Simulation summary

(1 0 0)-oriented tetragonal MnFe8 surface (I4/mmm), 8.4 Å slab by HSE06 -> calculated band-gap energy 0.00 eV
(1 0 0)-oriented orthorhombic La4RuIr surface (Cmmm), 4.7 Å slab by PBEsol+DMFT -> calculated band-gap energy 0.00 eV
monoclinic ordered Cs0.5Rb1.5CdPb (Pm) by GW (G₀W₀@r2SCAN) -> calculated band-gap energy 0.62 eV
IrCoNi2Al4 (I4mm), (100) surface, 10.0 Å film by r²SCAN -> calculated band-gap energy 0.00 eV
(1 0 0)-oriented tetragonal In2GeSTe2 surface (I4mm), 8.4 Å slab by HSEsol -> calculated band-gap energy 0.29 eV
Nb3V3Fe2 (Fmmm) by OFR2 -> calculated band-gap energy 0.00 eV
(1 1 0)-oriented tetragonal Ta5Nb4Pt surface (P4/mmm), 9.3 Å slab by vdW-DF-cx -> calculated band-gap energy 0.00 eV
(0001)-oriented rhombohedral Sr2Ca2Zn3 surface (R-3m), 8.8 Å slab by optPBE-vdW -> calculated band-gap energy 0.00 eV
Zr3NO (R-3), (0001) surface, 15.6 Å film by HSE06 -> calculated band-gap energy 0.00 eV
TiIr, (010) film, about 8 Å thick ({110} on the underlying tetragonal axes), with Pt for the outermost Ir by MS-PBEl -> calculated band-gap energy 0.00 eV
Ti4C3Bi (R-3m), (11-20) surface, 7.9 Å film by r2SCAN+SOC -> calculated band-gap energy 0.00 eV
monoclinic BiAl3O6 (C2) by HSE06@PBE -> calculated band-gap energy 4.88 eV
trigonal Sc3Ag3TeSe5 (P31m) by PBE0 -> calculated band-gap energy 2.05 eV
monoclinic Ga6Te4SeS (Cm), sheet, layer number N = 1 by HSE06+D3(BJ) -> calculated band-gap energy 2.34 eV
(0 0 1)-oriented tetragonal PtAu4Ag4 surface (I4/mmm), 4.1 Å slab by HSE06 -> calculated band-gap energy 0.00 eV
(1 0 0)-oriented tetragonal Sc5Sb4S surface (I4/mmm), 4.0 Å slab by HSEsol -> calculated band-gap energy 0.00 eV
monoclinic Sr4PSbICl (P2/m) by HSE06 -> calculated band-gap energy 1.78 eV
Pd3Zn2O8 (C2/m) by r²SCAN -> calculated band-gap energy 1.21 eV
Mn3Sn, (10-10) film, about 9 Å thick, with Pb for the outermost Sn by HSEsol -> calculated band-gap energy 0.00 eV
NbW, (010) film, slab thickness ca. 11 Å, Miller indices {100} referred to the underlying cubic lattice by HISS -> calculated band-gap energy 0.00 eV
(1 0 0)-oriented orthorhombic Ir3Co surface (Imm2), 8.1 Å slab by PBEsol -> calculated band-gap energy 0.00 eV
Pd2Sn2Te5Se3 (P1) by HSE06 -> calculated band-gap energy 0.00 eV
(0 0 1)-oriented monoclinic BaLa2SnO6 surface (P21/c), 8.7 Å slab by HISS -> calculated band-gap energy 4.33 eV
(0 0 1)-oriented monoclinic Nb2Ni7 surface (C2/m), 11.7 Å slab by r2SCAN+rVV10 -> calculated band-gap energy 0.00 eV
orthorhombic HfSi3O8 (Immm) by r2SCAN+rVV10 -> calculated band-gap energy 4.26 eV
monoclinic In6GaBi2 (C2/m) by LDA -> calculated band-gap energy 0.00 eV
La4MoSeS2Te8 (Cm) by PBEsol+DMFT -> calculated band-gap energy 0.00 eV
CaNi2Ga (P63/mmc), (10-10) surface, 3.5 Å film by vdW-DF3-opt1 -> calculated band-gap energy 0.00 eV
(10-10)-oriented rhombohedral Sc4Rh2AuCu surface (R-3m), 6.6 Å slab by HSE06 -> calculated band-gap energy 0.00 eV
TlInCdGeSe4 (I222) by r2SCAN0 -> calculated band-gap energy 1.65 eV
AuSn5P4 (I4/mmm) by HISS -> calculated band-gap energy 0.00 eV
tetragonal MgZn2SnSe4 (I-42m) by DSH -> calculated band-gap energy 1.60 eV